Ti6AlBSb (space group P-6) by PBEsol => average volume per atom 15.7 Å^3/atom
AuCuAl4 (space group I422), under uniaxial strain of +2% in the [001] direction by PBEsol => density of states within about 0.2 eV of the Fermi energy 0.353 states/eV per atom, E(ε) − E(0) 3.263 meV/atom, σ (uniaxial, tension positive) 3.135 GPa
B27 TiSi, ε_biax = +2.4% in the (100) plane by PBEsol => density of states within about 0.2 eV of the Fermi energy 0.334 states/eV per atom
K5AgSe3 (space group P-62m) by PET-OMat-S (machine-learned potential) => formation energy -0.86 eV atom⁻¹
Lu2CoAl8 (space group P4/mmm) by PBEsol => average volume per atom 17.0 Å^3/atom
WTiO4 (space group Pnc2) by LDA => density of states within about 0.4 eV of the Fermi energy 0.638 states/eV per atom
diamond (C) by HSE06 => calculated Eg^dir 7.022 eV [expt.: smallest direct gap = 7.3 eV (diamond, 298 K)]
ZnGeO2 (space group P4/nmm) by rev-vdW-DF2 => formation energy -1.18 eV atom⁻¹